DFT results

InAlO3 [R3m] / HSE06 hybrid DFT / computed VBM–CBM gap 3.89 eV
Sr2HfTiO6 [P4/m], -1.5% uniaxial strain along [001], other dimensions held / GGA-PBEsol / ΔE vs. the undeformed cell 3.538 meV/atom / uniaxial stress (tension positive) -5.815 GPa
zinc metastannate [Pnma] / B3LYP / computed VBM–CBM gap 3.34 eV [lab value: ZnSnO3 (phase not stated): band gap 3.5 eV (1e+20 carriers per cm³)]
ordered Ge0.5Si0.5O2 [I-4], (001) plane strained biaxially by +2.25%, remaining dimensions unchanged / rigid-ion Morse (force field) (remark: doubtful) / ΔE vs. the undeformed cell 15.07 meV/atom / avg. in-plane stress (+ = tension) 5.409 GPa
moissanite-6H (silicon carbide), +1.5% (0001) biaxial strain / PBEsol+D3(BJ) / harmonic mean of the directional hole effective masses 0.515 m0 [lab value: unstrained SiC (6H, P63mc): hole mass 1 m_e (single overall value)]
titanium disulfide [Pca2_1] / DFT-LDA (remark: doubtful: the gap is so narrow that the bands may be inverted) / effective mass of electrons 1.06 m0 [lab value: TiS2 (C6 (CdI2 type), P-3m1): electron mass 1.5 m_e (9e+20 carriers per cm³, 298 K, n-type, slightly Ti-rich)]
PbSiGe2 [R3m], on the lattice of SnSiGe2 / GGA-PBE / mean NN distance 2.470 Å / average of the 4 shortest interatomic distances from the Pb site 2.661 Å
cubic perovskite potassium niobate, uniaxial strain ε = +2.4% along [111] / GGA-PBEsol (remark: without LO-TO splitting) / highest optical phonon frequency at Γ 495 1/cm [lab value: unstrained KNbO3 (cubic, Pm-3m): highest zone-centre phonon 826 cm⁻¹ (710 K, LO3 mode, IR reflectance)]
KLaTi2O6 [I-42m] / PBE0 / computed VBM–CBM gap 4.20 eV
RbYCdN2 [P222], -2.4% (100) biaxial strain / PBE0@PBE / computed VBM–CBM gap 1.91 eV
lead zirconate [Amm2], +0.5% (010) biaxial strain / GGA-PBEsol / maximum first-shell bond length around oxygen 2.203 Å / perpendicular strain ε_⊥ along the (010) normal -0.394 %
SnSi7 [P-43m], -0.5% biaxial strain in the (001) plane / GFN1-xTB (tight binding) / lowest zone-centre optic mode frequency (negative when imaginary) 67.63 1/cm
ordered Zr0.5Ti4.5Ge3 [Amm2], (010) plane strained biaxially by +1.6%, remaining dimensions unchanged / GGA-PBEsol / mean NN distance 2.609 Å / d_min(Zr–first shell) 2.670 Å / maximum first-shell bond length around zirconium 3.250 Å
CdZnTe2 [P-4m2] / GGA-PBEsol / cell volume per atom 30.7 Å3/atom
K2PtF4 [I4/mmm] / WC (remark: doubtful: it includes the strain energy of another functional's geometry) / formation energy from the elements -1.89 eV/atom
Pd2Au3In2Ge3 [P2/m] / GGA-PBEsol / cell volume per atom 18.5 Å3/atom